First-principles data

compound	case	theory	mean length of the O-Zr bonds to the surface [Å]	mean Bader charge of a molecule's largest adsorbed fragment [e]	change in the cell's dipole moment from the uninhibited surface (positive if its positive end points outward) [e Å]
hydroxylated m-ZrO2(-111) surface (4.5 bridging OH/nm²)	inhibitor layer of acetylacetone (enol) (bound by Hacac + OH* → C5H7O2* + H2O), lateral cell area 1.33 nm², 0.8 molecules per square nanometre	r²SCAN+rVV10	2.21	-0.75	0.37